Calculated properties

* triclinic FeTeCl7 (space group #1): r2SCAN+U+rVV10 shifted to the HSE06 gap refractive index in the long-wavelength limit 1.97, ε_inf 3.89, 589 nm refractive index 2.07, Δn(λ → ∞) 0.043, birefringence at 589 nm 0.053, Abbe number V_d 13